Simulation summary

- Ir8Ni3 [No. 12]: DFT (PBEsol) DOS within ~0.4 eV of E_F 1.179 states/eV per atom
- Cr3Mo3Si2 [No. 148], at 5 GPa: MS2 DOS within ~0.4 eV of E_F 0.583 states/eV per atom
- Ni3Sn2Bi [No. 63]: vdW-DF2 DOS within ~0.4 eV of E_F 0.526 states/eV per atom
- Lu3TiO [No. 221]: DFT (r2SCAN) (remark: doubtful: the run may have ended in a false, metastable or unconverged electronic or spin state) DOS within ~0.4 eV of E_F 1.227 states/eV per atom, largest atomic spin magnetic moment 0.001 Bohr magnetons
- CuRh2Se4 [No. 227]: DFT-LDA DOS within ~0.4 eV of E_F 0.427 states/eV per atom
- Al5GaAs5Se [P1], on the lattice of ScAl5As5Se: vdW-DF3-opt2 DOS within ~0.4 eV of E_F 0.350 states/eV per atom
- Pb3ZrTiRuO9 [Amm2], +2.4% biaxial strain in the (100) plane, other dimensions held: DFT (r2SCAN) DOS within ~0.4 eV of E_F 0.120 states/eV per atom, degree of spin polarisation around E_F -91.23 %, largest atomic spin magnetic moment 1.214 Bohr magnetons, ΔE vs. the undeformed cell 12.91 meV/atom, avg. in-plane stress (+ = tension) 5.937 GPa
- CdSn2S3 [No. 63]: hybrid DFT (HSE06) DOS within ~0.4 eV of E_F 0.039 states/eV per atom
- TiNbSi4 [No. 12], biaxial ε_∥ = +1.5%, (001) plane: MGGAC DOS within ~0.4 eV of E_F 0.390 states/eV per atom
- MnCuCo4Sn2 [No. 123], biaxial ε_∥ = -0.75%, (001) plane: HISS (remark: doubtful: it relaxed to a cell whose proportions differ from the given one's by over 8%) DOS within ~0.4 eV of E_F 0.244 states/eV per atom, degree of spin polarisation around E_F -17.69 %, largest atomic spin magnetic moment 4.179 Bohr magnetons, ΔE vs. the undeformed cell 0.869 meV/atom, avg. in-plane stress (+ = tension) -1.174 GPa
- Pt2CoNi9 [No. 123]: DFT (PBEsol) DOS within ~0.4 eV of E_F 1.448 states/eV per atom, degree of spin polarisation around E_F -56.64 %, largest atomic spin magnetic moment 1.791 Bohr magnetons
- C8H6N2O2Te4 [No. 2], at 8 GPa: r2SCAN+D3(BJ) DOS within ~0.4 eV of E_F 0.044 states/eV per atom
- MnRh2Ga4 [No. 123]: BEEF-vdW DOS within ~0.4 eV of E_F 0.509 states/eV per atom, largest atomic spin magnetic moment 2.777 Bohr magnetons
- In2Al4N3P3 [No. 156], same cell size and shape as In2Al4N3As3: WC DOS within ~0.4 eV of E_F 0.056 states/eV per atom
- ordered TaSnS3.5Se0.5 [No. 156]: HSE06+D3(BJ) DOS within ~0.4 eV of E_F 0.235 states/eV per atom
- Ti3Ir2NiIn2Si [No. 40]: N12 DOS within ~0.4 eV of E_F 0.501 states/eV per atom
- SrCaAu2In8 [Pmm2]: DFT (PBEsol) DOS within ~0.4 eV of E_F 0.426 states/eV per atom
- Pt3SnSb2 [No. 63]: DFT (PBEsol) DOS within ~0.4 eV of E_F 0.437 states/eV per atom
- In3Al3N5Sb [No. 156]: hybrid DFT (HSE06) DOS within ~0.4 eV of E_F 0.077 states/eV per atom
- SrCaPd2CuGe3 [No. 1], uniaxial [001] strain of +2%, laterally clamped: hybrid DFT (HSE06) DOS within ~0.4 eV of E_F 0.415 states/eV per atom, ΔE vs. the undeformed cell 3.132 meV/atom, uniaxial stress (tension positive) 2.305 GPa
- Co6HfZrTiSi6 [No. 42]: hybrid DFT (HSE06) DOS within ~0.4 eV of E_F 0.308 states/eV per atom
- PdPtAu7 [No. 162]: DFT-LDA DOS within ~0.4 eV of E_F 0.412 states/eV per atom
- Ni8PdAuSn2 [P-1], at 7.5 GPa: DFT (r2SCAN) DOS within ~0.4 eV of E_F 1.182 states/eV per atom
- Sc5GaAs6 [No. 123]: DFT (r2SCAN) DOS within ~0.4 eV of E_F 0.207 states/eV per atom